DFT results

At the DFT-r2SCAN level, the (110) facet of LuScVFe3 intermetallic in Cmc2_1, no. 36 shows a surface energy of 1.7 J/m2.